First-principles data

Crystal	System	Functional	Remark	Result
zinc-blende SiC	Ni substituting for Si, net spin 0 μB at charge +2 and 1 μB at charge +1	DD-r2SCAN	-	mass-weighted displacement ΔQ between the charge states (+2/+1) 0.70 amu^½ Å; largest displacement of an atom between the charge states (+2/+1) 0.07 Å
m-HfO₂	F in an interstitial position, net spin 2 μB at charge +1 and 1 μB at charge 0, in a metastable form at charge +1	HSE	the same atoms are lower as another defect	mass-weighted displacement ΔQ between the charge states (+1/0) 3.36 amu^½ Å; largest displacement of an atom between the charge states (+1/0) 0.15 Å